{"formula": "rutile germania", "sg": "P42/mnm", "case": "neutral vacancy on the germanium sublattice, 24-atom cell", "xc": "r2SCAN", "average outward displacement of the defect's nearest neighbors [Å]": 0.076, "largest displacement of a host atom [Å]": 0.084}
{"formula": "WMo3Se6Te2", "sg": "P3m1", "case": "neutral Te vacancy (site 2 of 2), 36-atom cell", "xc": "PBE+D3(BJ)", "average outward displacement of the defect's nearest neighbors [Å]": -0.053, "largest displacement of a host atom [Å]": 0.058}
{"formula": "Be2YNbSi2", "sg": "P-3m1", "case": "neutral beryllium antisite on the silicon site, under +2% of biaxial strain in the (0001) plane (on the ordered crystal's own axes), 24-atom cell", "xc": "PBEsol", "average outward displacement of the defect's nearest neighbors [Å]": -0.055, "largest displacement of a host atom [Å]": 0.067}
{"formula": "stishovite (silicon dioxide)", "sg": "P42/mnm", "case": "neutral vacancy on the oxygen sublattice, 24-atom cell", "xc": "PBEsol", "average outward displacement of the defect's nearest neighbors [Å]": -0.051, "largest displacement of a host atom [Å]": 0.080}
{"formula": "Ti3Hf2C2N3", "sg": "R3m", "case": "neutral vacancy on the nitrogen sublattice (site 3 of 3), 40-atom cell", "xc": "PBEsol", "average outward displacement of the defect's nearest neighbors [Å]": 0.052, "largest displacement of a host atom [Å]": 0.079}
{"formula": "Pt5S4Se6", "sg": "P1", "case": "neutral Pt vacancy (site 2 of 5), 30-atom cell", "xc": "PBE+D3(BJ)", "average outward displacement of the defect's nearest neighbors [Å]": 0.084, "largest displacement of a host atom [Å]": 0.198}
{"formula": "strontium digallide", "sg": "P6/mmm", "case": "neutral vacancy on the gallium sublattice, 24-atom cell", "xc": "PBEsol", "average outward displacement of the defect's nearest neighbors [Å]": 0.058, "largest displacement of a host atom [Å]": 0.058}
{"formula": "ordered Sc0.5Al0.5N", "sg": "R3m", "case": "neutral vacancy on the aluminum sublattice, 28-atom cell", "xc": "r2SCAN", "average outward displacement of the defect's nearest neighbors [Å]": 0.399, "largest displacement of a host atom [Å]": 0.468}
{"formula": "Zn6S4SeTe", "sg": "P3m1", "case": "neutral Te-on-Zn antisite (site 4 of 6), 36-atom cell", "xc": "PBEsol", "average outward displacement of the defect's nearest neighbors [Å]": 0.340, "largest displacement of a host atom [Å]": 0.444}
{"formula": "Mn5O8", "sg": "C2/m", "case": "neutral vacancy on the oxygen sublattice (site 2 of 3), 26-atom cell", "xc": "PBE", "average outward displacement of the defect's nearest neighbors [Å]": 0.058, "largest displacement of a host atom [Å]": 0.176}
{"formula": "PbSiGe2", "sg": "R3m", "case": "neutral vacancy on the lead sublattice, 28-atom cell", "xc": "PBE", "average outward displacement of the defect's nearest neighbors [Å]": -0.594, "largest displacement of a host atom [Å]": 0.846}
{"formula": "YSc2N3", "sg": "P2/m", "case": "neutral vacancy on the nitrogen sublattice (site 3 of 4), 24-atom cell", "xc": "PBE", "average outward displacement of the defect's nearest neighbors [Å]": 0.068, "largest displacement of a host atom [Å]": 0.122}